Calculated properties

HSE06 hybrid DFT predicts that Taᵢ in zinc-blende boron phosphide (F4̄3m, no. 216) has a nearest-neighbour distance dNN of Ta (neighbour: B), charge +2 of 2.06 Å, a nearest-neighbour distance dNN of Ta (neighbour: B), charge +1 of 2.08 Å, a nearest-neighbour distance dNN of Ta (neighbour: B), charge 0 of 2.07 Å and a nearest-neighbour distance dNN of Ta (neighbour: B), charge -1 of 2.10 Å.